Computed values

an As dangling bond (backed by one Al, one Ga and one In) with Se in place of the As near the interface of Al2O3 on As-terminated In0.5Ga0.5As(001), 1.1 Å into the In0.5Ga0.5As from interface 1, the upper As-terminated (001) face of In0.5Ga0.5As against Al2O3 by HSE06 (remark: one site in one model; shallow levels aren't counted) → charge state with the lowest formation energy at every Fermi level in the In0.5Ga0.5As gap 0.00 e